DFT results

monoclinic SrZrAs2O8 (C2/m); PBEsol; elastic Debye temperature 380.8 K
monoclinic In2GaAsPSb (Cm); PET-MAD-S 1.6 (machine-learned potential); elastic Debye temperature 258.2 K
Ga5P3Se3 (Pmm2); PBEsol; elastic Debye temperature 315.9 K
orthorhombic GaAl2B2Sb5 (Imm2); PET-OMAD-S (machine-learned potential); elastic Debye temperature 294.4 K
triclinic InGa5Sb4As2 (P1); PBEsol; elastic Debye temperature 257.5 K
monoclinic RhPt2Si (C2/m); PBEsol; elastic Debye temperature 309.0 K
triclinic RbPCl3F (P1); HSE06; elastic Debye temperature 92.30 K
triclinic Gd3CuO6 (P-1); r2SCAN; elastic Debye temperature 384.9 K
rhombohedral Ca4As2ClI (R-3m); HSE06; elastic Debye temperature 253.7 K
tetragonal Fr2RbH3 (I4/mmm); PBEsol; elastic Debye temperature 134.1 K
tetragonal WTi2Pt (P4/mmm); LDA; elastic Debye temperature 354.6 K
trigonal CsIrS2 (P-3m1); PBEsol; elastic Debye temperature 283.1 K
Sc2N (R-3m); PET-OMat-S (machine-learned potential); elastic Debye temperature 465.8 K
trigonal HgZn5S6 (P3m1); PBEsol; elastic Debye temperature 300.8 K
tetragonal CuAgZnGeS4 (I-4); PBEsol; elastic Debye temperature 301.9 K
orthorhombic InGa4As5 (Imm2); PET-MAD-S 1.6 (machine-learned potential); elastic Debye temperature 301.8 K
hexagonal Ba2Mg2As2O (P6_3/mmc); PBEsol; elastic Debye temperature 291.5 K
monoclinic Cd4Mg2Se5Te (Cm); PET-OMat-S (machine-learned potential); elastic Debye temperature 192.1 K
rhombohedral CsRb2Au3As2 (R-3m); PBEsol; elastic Debye temperature 125.8 K
Li2Ba2ZrSe3S2 (C2/m); PET-OMat-S (machine-learned potential); elastic Debye temperature 259.4 K
hexagonal RbAgTe (P6_3/mmc); PBEsol; elastic Debye temperature 175.5 K
tetragonal ZrIr2Ga (I4/mmm); PBEsol; elastic Debye temperature 315.4 K
orthorhombic Ti4LiCu (Cmmm); PBEsol; elastic Debye temperature 397.3 K
tetragonal ZrGaIn2 (I4/mmm); PBEsol; elastic Debye temperature 340.5 K
TiMoN2 (Pmmn); PBEsol; elastic Debye temperature 834.1 K
tetragonal Ba2HgTe2F2 (P-4m2); PBEsol; elastic Debye temperature 189.3 K
orthorhombic SnPbSi2O8 (Cmm2); PBEsol; elastic Debye temperature 605.3 K
NaIrSe2 (R-3m); PBEsol; elastic Debye temperature 240.2 K
tetragonal CsKNa2Te2 (P4mm); PBEsol; elastic Debye temperature 149.2 K
rhombohedral Co4As3PSeS3 (R3); PET-OMat-S (machine-learned potential); elastic Debye temperature 527.6 K
orthorhombic WTiRu2C4 (Pmm2); PBEsol; elastic Debye temperature 700.9 K
cubic YSc3P4 (Pm-3m); vdW-DF3-opt1; elastic Debye temperature 515.0 K